Computed values

Crystal	Space group	Functional	E_f [eV per atom]
BaZnAl2S5	Pna21	r²SCAN	-1.5
RbSn₂P₂	No. 166	rev-vdW-DF2	-0.3